[DFT-HSE06] InO4Pd2 [C2/c], Zn_In defect, 1 out of 4: energy of substitution = 2.50 eV
[GAM] Pb2Se3Tl2 [C2/m], (1 1 0)-oriented surface, film thickness 12.4 Å (remark: doubtful: it includes the strain energy of another functional's geometry): surface energy per unit area = 0.15 J m-2
[rVV10] MoTe8W3 [Pm]: volume = 27.0 Å³ per atom
[DFT-PBEsol] BFe6GaIn [P-6]: density of states within about 0.4 eV of the Fermi energy = 0.741 states/eV per atom, spin polarisation of the electronic states near the Fermi level = -42.23 %, largest on-site spin moment = 2.374 Bohr magnetons, magnetocrystalline anisotropy energy (MAE, easy axis positive) = -0.053 meV per atom, magnetocrystalline anisotropy energy density (positive for an easy axis) = -0.713 MJ/m³, μ_orb of the most magnetic element = 0.065 Bohr magnetons
[DFT-PBEsol] RuV2 [P-3m1]: Debye temperature from elastic constants = 528.9 K
[PET-OMat-S (machine-learned potential)] Fe8HfIn2Zr5 [C2/m]: polycrystalline shear wave velocity = 2.969 km s⁻¹, Debye temperature from elastic constants = 394.8 K
[LDA+U] LiNbO3-type magnesium titanate, W_Ti defect, 1 out of 8: calculated widest band gap in the vicinity of the Fermi level = 3.063 eV, calculated E_LUMO − E_HOMO = 0.000 eV; vs experiment: undoped MgTiO3 (geikielite, R-3): band gap 3.7 eV
[rVV10] Fe2Ge2Th [I4/mmm], (1 0 1)-oriented surface, film thickness 11.3 Å (remark: doubtful: it includes the strain energy of another functional's geometry): surface energy per unit area = 1.77 J m-2
[LAK] lithium aluminum telluride [I-42d] (remark: doubtful: it includes the strain energy of another functional's geometry): formation energy per atom = -0.79 eV/atom
[DFT-HSE06] CaF6Mn [C2/m], (0 1 0)-oriented surface, film thickness 8.6 Å: calculated VBM–CBM gap = 3.63 eV
[DFT (LDA)] FeSi2Ti2 [C2/m]: calculated VBM–CBM gap = 0.00 eV
[DFT-HSE06] Al5N6Sc [P-4m2], V_Sc× defect, 48-atom simulation cell, with respect to the elemental phases (remark: doubtful: it includes the strain energy of another functional's geometry): formation enthalpy = 9.59 eV
[optB88-vdW] AlCa6Mg5 [C2/m]: density of states within about 0.4 eV of the Fermi energy = 0.709 states/eV per atom
[DFT-HSE06] Fe6Ga2Al [C2/m], (100) surface, 3.9 Å film (remark: doubtful: the cells may differ in a second way, such as a distortion that only some of them made, so their differences needn't come from the stated change): E_vac − E_F = 3.89 eV
[DFT (LDA)] AuInNi2Sb [P3m1], V_Au× defect, 45-atom simulation cell, with respect to the elemental phases (remark: doubtful: it includes the strain energy of another functional's geometry): formation enthalpy = 1.12 eV
[vdW-DF-C09] Mo2N6V3Zr [P3m1] (remark: doubtful: it includes the strain energy of another functional's geometry): formation energy per atom = -1.33 eV/atom